First-principles data

| formula | space group | system | functional | remark | result |
|---|---|---|---|---|---|
| Hf-doped wurtzite AlN with Hf on 6.25% of cation sites and charge-compensating vacancies on 2.08% of cation sites | - | (0001) film, +1% epitaxial strain, one Al44Hf3N48 SQS supercell, single-domain state | DFT-r2SCAN | not checked against measurements | C11 353 GPa; C12 123 GPa; C13 107 GPa; C33 299 GPa; C44 116 GPa |
| a-Si3N4 slab terminated by NH2 (4.3 nm⁻²) and NH (4.3 nm⁻²) | - | reaction Mo(CO)6 → MoC6O6(NH2)* (in which the surface's Si-N bond parts, with what it took from the surface in brackets) at a full inhibitor layer of acetic acid (bound by AcOH + NH2* → C2H3O2* + NH3; 4.3 per nm²), supercell area of 1.16 nm² | r2SCAN+rVV10 | one patch of a glass that a learned potential made; the slab has a lower form | reacting O···Si separation at the transition state 2.14 Å; reacting C···N separation at the transition state 1.49 Å; reacting Si···N separation at the transition state 1.95 Å |
| a-Al2O3 (7.2 OH/nm²) | - | reaction O-H* + MoO2Cl2 → O-MoO2Cl* + HCl at a full inhibitor layer of pyrrole (bound by pyrrole + OH* → C4H4N* + H2O; 2.7 per nm²), supercell area of 1.11 nm² | optB88-vdW//r2SCAN+rVV10 | not checked against measurements; one patch of a glass that a learned potential made; the slab has a lower form | saddle-point energy relative to the isolated reactants 0.02 eV; activation barrier relative to the adsorbed state 1.19 eV; energy change of reaction from isolated reactants to adsorbed products -0.37 eV; net reaction energy with reactants and products at infinite separation -0.04 eV |
| surface reaction SiCl4_ads → SiCl3_ads + Cl_ads on single-crystal Ir(111) | - | - | rev-vdW-DF2 | this method missed its lab check; the saddle is mainly another motion than the bond's breaking | ETS − EIS, with the adsorbed reactant as initial state 0.53 eV; saddle-point energy with respect to the gaseous reactant 0.06 eV |
| Ru2Al3 | I4/mmm | - | r2SCAN+SOC | not checked against measurements | electron-phonon mass enhancement parameter λ 0.166; λtr along the a axis 0.159; transport electron-phonon coupling constant λtr along c 0.187; Allen-Dynes logarithmic average phonon frequency 24.6 meV |
| the aqueous equilibrium [Fe(NH3)(H2O)5]²⁺ ⇌ [Fe(NH3)(OH)(H2O)3]⁺ + H2O + H⁺ | - | - | r2SCAN-D4/SMD//B3LYP-D4 with no outer waters and a literature proton hydration energy | the same calculation in ωB97M-V/SMD missed its lab check; the method's mean absolute error on like measurements is 4.0 log units | pKa value at 25 °C 7.9 |
| free-standing (001) slab of polar orthorhombic (Pca21) Hf0.5Zr0.5O2 with 2 cation layers | - | spontaneous polarization along c, Hf/Zr/Hf/Zr plane sequence, top and bottom surfaces each with 2 H2O added per 26 Å² | r2SCAN+rVV10 | not checked against measurements; it may have no barrier to the lower form; sensitive to the arrangement of H; only metastable; the k-mesh can miss a band edge | EA (bulk band edge, positive polar face) 1.02 eV; χ (bulk CBM, P⁻ surface) 1.34 eV |
| bare W(110) | - | reaction RuCp2 → Ru(C5H5)* + C5H5* (RuCp2 = bis(cyclopentadienyl)ruthenium), 1.13 nm² cell | optB88-vdW//r2SCAN+rVV10 | r2SCAN+rVV10 missed its lab check on barriers; a higher saddle may lie on the way; crowded by its periodic images | saddle-point energy relative to the isolated reactants -3.02 eV; largest step barrier relative to a minimum on the path 0.46 eV |
| diffusion of the Al self-interstitial in bulk NiAl | - | - | rev-vdW-DF2 | the same calculation in r2SCAN missed its lab check; the defect's lowest form includes an antisite, and might come apart | activation energy for migration 0.29 eV |
| N_O defect in amorphous InGaZnO4 with a low mass density of 4.75 g cm⁻³ | - | first shell of the O site before the defect is introduced: Ga at 1.83 Å, In at 2.10 and 2.21 Å | HISS | a learned potential made the glass; not checked against measurements, and a related check on crystals missed; a single hole may be bound too weakly; one site in one model | donor ionization energy (+/0) 2.40 eV; (0/−) defect level below the bottom of the conduction band 0.73 eV; (+/0) defect level above the top of the valence band 1.05 eV; acceptor ionization energy (0/−) 2.72 eV |
| substitutional Cl on the O site in amorphous In-Ga-O (In:Ga = 1:1) | - | O site originally coordinated by Ga (1.83 Å) and two In (2.09, 2.10 Å), EF at the CBM, referenced to ½Cl2 and ½O2 | HSE06 (relaxed in HSE06) | a learned potential made the glass; not checked against measurements; one site in one model | energy of formation for charge state +1 2.22 eV |
| an O vacancy in amorphous In-Ga-Zn oxide (In:Ga:Zn = 4:1:1) | - | mean over sites | DFT-r2SCAN | a learned potential made the glass; not checked against measurements | lowest single-step vacancy migration energy, charge state +2 0.55 eV |